r²SCAN predicts that the recoil ejection of Zn from the surface of OH-bearing amorphous InGaZnO$_4$ in reconstructed form, with HF added at 3.4 per nm² (outward normal kick, Zn site with 3 Zn-O and 1 Zn-F bonds to the surface, 1.29 Å down from the uppermost atom, 1.16 nm² surface cell at 0 K) (remark: a learned potential made the glass) has a mean length of its Zn-O bonds to the surface (before the kick) of 1.95 Å, a length of its Zn-F bond to the surface (before the kick) of 1.94 Å, a Bader charge of the kicked Zn (before the kick) of 1.34 e, a mean Bader charge of the F bonded to it (before the kick) of -0.77 e and a mean Bader charge of the O bonded to it (before the kick) of -1.30 e.